Computed values

Calculations on trigonal Zr₃O (space group P3̄1m) with r2SCAN yield a ΔE_f of -1.5 eV per atom. Calculations on triclinic Li₇Ag₅Se₆ (space group P1) with r2SCAN yield a ΔE_f of -0.9 eV per atom. With r2SCAN, we obtain for rhombohedral LiAuCl₂ (space group R3̄m) a ΔE_f of -1.2 eV per atom. Calculations on orthorhombic K₂CuAlP₂ (space group Ibam) with r2SCAN yield a ΔE_f of -0.6 eV per atom. Calculations on tetragonal Ce₃Mo₂N₆ (space group I4/mmm) with r2SCAN yield a ΔE_f of -1.3 eV per atom. Calculations on β-CoGa with r2SCAN+rVV10 yield a ΔE_f of -0.2 eV per atom. In the lab, it shows a formation enthalpy of -71 kJ/mol (B2). With r2SCAN, we obtain for KO3 (space group I4/mcm) a ΔE_f of -0.7 eV per atom. In experiments on it, the formation enthalpy is -260.2 kJ/mol (298 K). Calculations on tetragonal CdAs₂ (space group I4₁22) with r2SCAN yield a ΔE_f of -0.1 eV per atom. Experimentally, it has a formation enthalpy of -4.2 kcal/mol (298 K). Calculations on tetragonal LaScAl₂ (space group P4/mmm) with r2SCAN yield a ΔE_f of -0.4 eV per atom. With PBE, we obtain for trigonal Mg₂NbNi₃Sb₃ (space group P3m1) a ΔE_f of -0.4 eV per atom. Calculations on monoclinic NaIrTe₄ (space group P2₁/c) with r2SCAN yield a ΔE_f of -0.4 eV per atom. With r2SCAN, we obtain for cubic LuGaF₆ (space group Fm3̄m) a ΔE_f of -3.6 eV per atom.